{"formula": "gaseous Sb(SH)3⁺", "case": "doublet, cation of: tris(sulfanyl)antimony", "xc": "ωB97X-D3(BJ)", "smallest antimony–sulfur internuclear separation (central atom to ligand) [Å]": 2.349, "longest centre–ligand distance r_max(Sb–S) [Å]": 2.470, "minimum bond angle θ(S–Sb–S) [deg]": 69, "largest angle subtended at Sb by two S atoms [deg]": 97}